Simulation summary

4H-silicon carbide, indium dopant on a silicon site (InSi), 4H polytype, hexagonal (h) Si site, charge -1, no free-carrier scattering, 1e20 defects/cm³, averaged over directions | r2SCAN + T-matrix and Boltzmann transport (remark: this method missed its lab check on dopants that give free carriers; the defect's scattering is probably a little low) | lattice thermal conductivity at 200 K 253 W/(m K) | lattice thermal conductivity at 400 K 127 W/(m K) | lattice thermal conductivity at 600 K 88.1 W/(m K)